Simulation summary

Q: What does r2SCAN on HSE06 geometries give for a defect pair of a substitutional aluminum impurity at the hafnium site and the hydrogen interstitial in o-HfO$_{2}$ [Pca2$_{1}$] (charge -1, spin 1/2, about C1 symmetry, nucleus: Hf with 7 O at 2.05 to 2.23 Å, 3.44 Å from the atom with the most spin) (remark: hardly checked against measurements for such a metal; this charge is never the stable one; the electron may be partly the host's own; the orbital term is left out, and may be large; the isotropic part lacks core polarization)?
A: The isotropic hyperfine coupling constant of ¹⁷⁷Hf is 28.3 MHz and the axial part (A∥ − A$_{iso}$)/2 of the ¹⁷⁷Hf hyperfine tensor is -0.89 MHz.